orthorhombic TiCr2La2BaO9 in Cmmm, (110) surface, terminated by half a plane of BaO over CrO2
functional: r2SCAN+U
outward relaxation of surface O atoms relative to the slab center: -0.49 Å
outward relaxation of surface Ba atoms relative to the slab center: -0.05 Å

Li3Al2 in R-3m, (01-12) surface, ending in half a plane of Li over Li and Al
functional: r2SCAN
outward relaxation of surface Li atoms relative to the slab center: -0.24 Å

tetragonal ZnNiC4N4 in P4_2/mcm, (100) surface, terminated by half a plane of Zn over 2 N
functional: r2SCAN
outward relaxation of surface Zn atoms relative to the slab center: -0.28 Å

trigonal NbLi2F6 in P-31m, (10-11) surface, terminated by F over F and Li
functional: r2SCAN
outward relaxation of surface F atoms relative to the slab center: 0.01 Å

antiperovskite InTi3C, (111) surface, terminated by half a plane of C over Ti3In
functional: r2SCAN
outward relaxation of surface C atoms relative to the slab center: -0.32 Å

hexagonal GaMgNd in P-62m, (10-10) surface, terminated by Nd over Ga
functional: r2SCAN
outward relaxation of surface Nd atoms relative to the slab center: -0.13 Å

AgCd2GaSe2S2 in Cm, (010) surface, ending in AgCd2GaSe2S2 over AgCd2GaSe2S2
functional: r2SCAN+rVV10
outward relaxation of surface Ag atoms relative to the slab center: -0.65 Å
outward relaxation of surface Ga atoms relative to the slab center: -0.67 Å

orthorhombic Ta2S in Pbcm, (101) surface, terminated by S (out of TaS2) over Ta, Ta, half a plane of Ta2S2, Ta, TaS2, Ta, Ta, TaS (out of TaS2) and Ta
functional: r2SCAN
outward relaxation of surface S atoms relative to the slab center: 0.07 Å

tetragonal NiCaGe in P4/nmm, (101) surface, terminated by Ge over Ni
functional: r2SCAN
outward relaxation of surface Ge atoms relative to the slab center: -0.10 Å

monoclinic V2TiSe4 in C2/m, (20-1) surface, terminated by Se over VSe
functional: r2SCAN
outward relaxation of surface Se atoms relative to the slab center: -0.01 Å

tetragonal scheelite NbLuO4, (101) surface, terminated by O over Lu
functional: r2SCAN
outward relaxation of surface O atoms relative to the slab center: 0.09 Å

Co4Pt5 in I4/mmm, (110) surface, ending in Co over 2 Pt
functional: r2SCAN
outward relaxation of surface Co atoms relative to the slab center: -0.22 Å

tetragonal Hf3Ba4O10 in I4/mmm, (100) surface, terminated by Hf3Ba4O10 over Hf3Ba4O10
functional: r2SCAN
outward relaxation of surface Hf atoms relative to the slab center: -0.13 Å
outward relaxation of surface Ba atoms relative to the slab center: -0.13 Å

trigonal Bi2Cs3Br9, (0001) surface, terminated by CsBr3 over Bi
functional: r2SCAN+rVV10
outward relaxation of surface Br atoms relative to the slab center: -0.02 Å
outward relaxation of surface Cs atoms relative to the slab center: -0.31 Å

K2InCl5·H2O in Pnma, (100) surface, ending in 2 H over O, Cl and 2 Cl
functional: r2SCAN
outward relaxation of surface H atoms relative to the slab center: -0.14 Å

orthorhombic PbMgCa in Pnma, (101) surface, terminated by Pb over Ca
functional: r2SCAN
outward relaxation of surface Pb atoms relative to the slab center: 0.05 Å

monoclinic BaPO3F in P2_1/c, (10-1) surface, terminated by OF over F
functional: r2SCAN
outward relaxation of surface O atoms relative to the slab center: -0.07 Å
outward relaxation of surface F atoms relative to the slab center: 0.14 Å

triclinic FeC6H2O4N2·2H2O in P-1, (010) surface, terminated by H over O, H and O
functional: r2SCAN+rVV10
outward relaxation of surface H atoms relative to the slab center: 0.08 Å

tetragonal In2Pd8Se in P4/mmm, (101) surface, terminated by half a plane of Pd over Pd and Pd
functional: r2SCAN
outward relaxation of surface Pd atoms relative to the slab center: -0.26 Å

orthorhombic AlPdY in Pnma, (101) surface, terminated by YPd over Y
functional: r2SCAN
outward relaxation of surface Pd atoms relative to the slab center: -0.24 Å
outward relaxation of surface Y atoms relative to the slab center: -0.10 Å

NiAs-type TiSb, (0001) surface, terminated by half a plane of Ti over Sb
functional: r2SCAN
outward relaxation of surface Ti atoms relative to the slab center: -0.28 Å

rhombohedral CeRbSe2 in R-3m, (10-11) surface, terminated by half a plane of Rb over Se
functional: r2SCAN+rVV10
outward relaxation of surface Rb atoms relative to the slab center: 0.06 Å

MoPt2-type Pt2V, (001) surface, terminated by Pt over V
functional: r2SCAN
outward relaxation of surface Pt atoms relative to the slab center: 0.00 Å

cubic NiSr2TeO6 in Fm-3m, (111) surface, terminated by half a plane of Ni over SrO3
functional: r2SCAN+U
outward relaxation of surface Ni atoms relative to the slab center: -0.55 Å

Co2B in I4/mcm, (211) surface, ending in B over Co
functional: r2SCAN
outward relaxation of surface B atoms relative to the slab center: -0.16 Å

hexagonal Sn3Y5 in P6_3/mcm, (10-11) surface, terminated by Y over Sn
functional: r2SCAN
outward relaxation of surface Y atoms relative to the slab center: -0.45 Å

AuIn4S3 in Pmmn, (001) surface, ending in 2 S over 2 In
functional: r2SCAN+rVV10
outward relaxation of surface S atoms relative to the slab center: 0.11 Å

NaPr2OsO6 in P21/c, (001) surface, ending in half a plane of Pr over O
functional: r2SCAN
outward relaxation of surface Pr atoms relative to the slab center: -0.38 Å

orthorhombic BaTeSe3 in Pnma, (001) surface, terminated by Se over Ba
functional: r2SCAN+rVV10
outward relaxation of surface Se atoms relative to the slab center: 0.03 Å

trigonal AlCo2Si2 in P-3m1, (10-10) surface, terminated by half a plane of Al over CoSi
functional: r2SCAN
outward relaxation of surface Al atoms relative to the slab center: 0.04 Å

monoclinic Ca2SiO4 in P2_1/c, (011) surface, terminated by CaO over Ca
functional: r2SCAN
outward relaxation of surface Ca atoms relative to the slab center: -0.23 Å
outward relaxation of surface O atoms relative to the slab center: -0.15 Å

orthorhombic VSmO3, (001) surface, terminated by 2 O over O
functional: r2SCAN+U
outward relaxation of surface O atoms relative to the slab center: -0.20 Å